sodalite-type Li4Be3(PO4)3Br
functional: r²SCAN
elastic constant C11: 123 GPa
elastic constant C12: 48.4 GPa
elastic constant C44: 54.2 GPa